Calculated properties

Ta3Nb2VAsP5 [Cm, #8] by rSCAN => N(E) within ~0.4 eV of EF 0.235 states/eV per atom
BN [P-6m2, #187], sheet, 2L by non-SCC DFTB+LJ (tight binding) (remark: doubtful: it includes the strain energy of another functional's geometry) => energy of cleavage 0.6 J m-2
HfSnS4 [I41/a], (110) surface, 8.8 Å film by WC (remark: doubtful: it includes the strain energy of another functional's geometry) => surface formation energy 0.4 J m-2
SnPtS4 [P2/m, #10], sheet, 1 monolayer by HSE06@PBE => valence band maximum below the vacuum level 6.7 eV
MoSeTe, neutral Te vacancy in a sheet, supercell of 36 atoms by HSE06@PBE => calculated max. energy gap near EF 1.484 eV, calculated energy gap between occupied and unoccupied states 1.484 eV
Ca2WN2 [C2/m, #12], (010) slab, 5.2 Å thin film by PBE => surface formation energy 0.7 J m-2
TiCrC2 [R-3m], (11-20) surface, 5.9 Å film by r²SCAN+rVV10 => N(E) within ~0.2 eV of EF 0.720 states/eV per atom
rhombohedral GeSe, sheet, 3L by rev-vdW-DF2 (remark: doubtful) => thickness between the outermost atoms 9.445 Å, average interlayer spacing 4.025 Å
NaW7 [P-4m2, #115] by PBE+rVV10L => N(E) within ~0.4 eV of EF 0.673 states/eV per atom
ScIn2AlN4 [Cm, #8], (010) slab, 8.5 Å thin film by PET-OMAD-S+D3(BJ) (machine-learned potential) => surface formation energy 1.9 J m-2
BaSrZrTiO6 [Pmmm, #47] by PBE => Voigt–Reuss–Hill shear modulus 93.41 GPa, isotropic Young's modulus in the Voigt–Reuss–Hill (VRH) scheme 234.0 GPa, polycrystalline Poisson's ratio ν (Hill average) 0.253, isotropic aggregate VP 7.119 km s⁻¹, isotropic aggregate VS 4.095 km s⁻¹, Debye characteristic temperature from elastic data 565.6 K
Pt3TeSSe4, sheet by PBEsol => calculated energy band gap 1.0 eV